DFT results

GaIn4Mg3 [I4/mmm]
functional: r2SCAN
Ga 4p orbital occupancy per atom: 2.1
centroid of the occupied Ga 4p PDOS (EF = 0): -3.51 eV

Cu3Mn3O8 [P4_32_12]
functional: r2SCAN+U
Cu 3d orbital occupancy per atom: 9.5
occupied Cu 3d band center relative to the valence band maximum: -2.30 eV
Mn 3d orbital occupancy per atom: 4.8
occupied Mn 3d band center relative to the valence band maximum: -5.07 eV
O 2p orbital occupancy per atom: 5.0
occupied O 2p band center relative to the valence band maximum: -4.67 eV

La3Ag4Zn4 [Immm]
functional: r2SCAN
La 5d orbital occupancy per atom: 2.6
centroid of the occupied La 5d PDOS (EF = 0): -1.89 eV
La 4f orbital occupancy per atom: 0.2
centroid of the occupied La 4f PDOS (EF = 0): -1.41 eV
Ag 4d orbital occupancy per atom: 9.8
centroid of the occupied Ag 4d PDOS (EF = 0): -5.10 eV

Au5GaPd2 [Pbam]
functional: r2SCAN
Pd 4d orbital occupancy per atom: 9.4
centroid of the occupied Pd 4d PDOS (EF = 0): -2.73 eV
Au 5d orbital occupancy per atom: 9.7
centroid of the occupied Au 5d PDOS (EF = 0): -4.36 eV
Ga 4s orbital occupancy per atom: 1.3
centroid of the occupied Ga 4s PDOS (EF = 0): -6.82 eV

NaO4SiYb [Pnma]
functional: r2SCAN
Yb 5d orbital occupancy per atom: 1.2
occupied Yb 5d band center relative to the valence band maximum: -3.15 eV
Yb 4f orbital occupancy per atom: 13
occupied Yb 4f band center relative to the valence band maximum: -1.36 eV
Si 3p orbital occupancy per atom: 0.9
occupied Si 3p band center relative to the valence band maximum: -4.09 eV

BiPd3Sn4Sr2 [P-4m2]
functional: r2SCAN
Bi 6s orbital occupancy per atom: 1.8
centroid of the occupied Bi 6s PDOS (EF = 0): -11.41 eV
Bi 6p orbital occupancy per atom: 3.2
centroid of the occupied Bi 6p PDOS (EF = 0): -3.89 eV

As3PS4Sc8 [R-3m]
functional: r2SCAN
P 3p orbital occupancy per atom: 4.1
centroid of the occupied P 3p PDOS (EF = 0): -3.59 eV
S 3p orbital occupancy per atom: 4.8
centroid of the occupied S 3p PDOS (EF = 0): -5.34 eV

O6RhSr2Te [C2/m]
functional: r2SCAN
Rh 4d orbital occupancy per atom: 7.6
occupied Rh 4d band center relative to the valence band maximum: -1.82 eV
Te 5s orbital occupancy per atom: 0.8
occupied Te 5s band center relative to the valence band maximum: -10.77 eV
Te 5p orbital occupancy per atom: 1.3
occupied Te 5p band center relative to the valence band maximum: -6.75 eV

Ba2HgO3 [R-3m]
functional: r2SCAN
Ba 5p orbital occupancy per atom: 5.9
occupied Ba 5p band center relative to the valence band maximum: -10.74 eV
Hg 5d orbital occupancy per atom: 9.6
occupied Hg 5d band center relative to the valence band maximum: -6.58 eV
O 2p orbital occupancy per atom: 5.3
occupied O 2p band center relative to the valence band maximum: -1.33 eV

BiHO6Se2 [Cc]
functional: r2SCAN+rVV10
Se 4p orbital occupancy per atom: 2.1
occupied Se 4p band center relative to the valence band maximum: -4.62 eV
O 2p orbital occupancy per atom: 4.9
occupied O 2p band center relative to the valence band maximum: -2.61 eV

Ga2Ti3V3 [R32]
functional: r2SCAN
Ti 3d orbital occupancy per atom: 2.9
centroid of the occupied Ti 3d PDOS (EF = 0): -1.53 eV
V 3d orbital occupancy per atom: 3.9
centroid of the occupied V 3d PDOS (EF = 0): -1.47 eV
Ga 4s orbital occupancy per atom: 1.2
centroid of the occupied Ga 4s PDOS (EF = 0): -7.13 eV

Li3O6RhTl2 [C2/m]
functional: r2SCAN
Tl 6s orbital occupancy per atom: 0.9
occupied Tl 6s band center relative to the valence band maximum: -5.81 eV
Tl 6p orbital occupancy per atom: 0.7
occupied Tl 6p band center relative to the valence band maximum: -4.35 eV
Rh 4d orbital occupancy per atom: 7.2
occupied Rh 4d band center relative to the valence band maximum: -2.38 eV

cupric perrhenate [P-1]
functional: r2SCAN+U+rVV10
Cu 3d orbital occupancy per atom: 9.1
occupied Cu 3d band center relative to the valence band maximum: -3.11 eV
Re 5d orbital occupancy per atom: 3.9
occupied Re 5d band center relative to the valence band maximum: -4.60 eV
O 2p orbital occupancy per atom: 4.7
occupied O 2p band center relative to the valence band maximum: -2.52 eV

C21H15N3O [P-1]
functional: r2SCAN+rVV10
N 2p orbital occupancy per atom: 3.5
occupied N 2p band center relative to the valence band maximum: -4.60 eV

AuCoZn5 [P4/mmm]
functional: r2SCAN
Co 3d orbital occupancy per atom: 8.0
centroid of the occupied Co 3d PDOS (EF = 0): -2.31 eV
Au 5d orbital occupancy per atom: 9.8
centroid of the occupied Au 5d PDOS (EF = 0): -4.88 eV
Zn 3d orbital occupancy per atom: 10
centroid of the occupied Zn 3d PDOS (EF = 0): -7.77 eV

Cu3Se2TaTe2 [Cmm2]
functional: r2SCAN+rVV10
Te 5p orbital occupancy per atom: 4.4
occupied Te 5p band center relative to the valence band maximum: -3.00 eV
Se 4p orbital occupancy per atom: 4.6
occupied Se 4p band center relative to the valence band maximum: -3.64 eV